DFT results

| Compound | Symmetry | Case | Functional | Theoretical smallest direct gap [eV] |
|---|---|---|---|---|
| SnGeSeTe | R3m | - | r²SCAN | 0.618 |
| ZrHfS4 | P-3m1 | under an applied pressure of 1 GPa | DFT-LDA | 1.212 |